First-principles data

1. InSbS3 [Pnma], F on S's site, site 4c at 0.31 0.25 0.21, in the growth that favours it most: r²SCAN+rVV10 with HSE06 band edges (remark: further charges may be stable) midgap formation energy 0.45 eV
2. Sb16Se21S3 [P-1], (-112) surface, ending in Se3S over Sb8Se6, from the bulk band edges: r²SCAN+rVV10 CBM depth below vacuum 4.19 eV
3. SrCuInS3 [P21/m], interstitial H: r²SCAN with HSE06 band edges number of unpaired electrons (q = +1) 0.00, number of unpaired electrons (q = 0) 1, number of unpaired electrons (q = -1) 0.00
4. CaMg2F6 [C2/m], (110) surface, ending in F over F and Mg, from the bulk band edges: r²SCAN CBM depth below vacuum 1.28 eV
5. hexagonal lanthanum oxide, Li_i migration, +1 charge state: RPA+ on r²SCAN's orbitals (remark: The lowest form's or the saddle's largest moves, in the smaller cell and then in HSE06, add up to over 0.8 Å, so HSE06's value is less sure; this method missed its lab check) migration barrier in the (0 0 1) plane 0.47 eV
6. Hf5NSi3(0001) surface [P6_3/mcm, no. 193], terminated by 2 Hf (out of Hf2N) over Hf3Si3: r²SCAN work function Φ 2.85 eV
7. C8H16FeN4Na2O4S2(001) surface [P2_1/c, no. 14], terminated by 2 H (out of CH2) over C (out of CH2), H, H, HN, H, H, CO, C, S, HO, N, C, Na2Fe, C, N, HO, S, C, CO, H, H, HN, H, H, CH2, CH2 and H, from the bulk band edges: HSE E_vac − E_VBM 5.88 eV
8. clinopyroxene CaGe2O6Zn, vacancy on the Ge sublattice: r²SCAN with HSE06 band edges (-3/-4) level relative to the valence band maximum 3.29 eV, (-3/-4) level's depth below the conduction band minimum 1.22 eV